crystal; case; method; remark; initial-state contribution to the O 1s binding energy shift from the average over O atoms in the defect-free film [eV]; O 1s binding energy shift in the initial-state approximation, relative to the same atom without the defect [eV]
amorphous In-Ga mixed oxide with a molar In-to-Ga ratio of 1:5; "O atom (bonded to 1 In and 2 Ga; 2.79 Å from the defect) at an O vacancy holding one H (charge -1; as H on metal; the missing O was bonded to 1 In and 2 Ga; nearest metals In at 1.9 Å, Ga at 2.0 Å, Ga at 2.8 Å, Ga at 3.5 Å and Ga at 3.6 Å)"; r²SCAN; "not checked against measurements; a learned potential made the glass; it may ionize in a larger cell; metals trap two of the electrons, and in HSE06 such forms are almost never as stable as charge +1; without the cell's charged background, about 0.2 eV higher per unit of positive charge; with the core hole its sign may differ"; 0.17; -0.06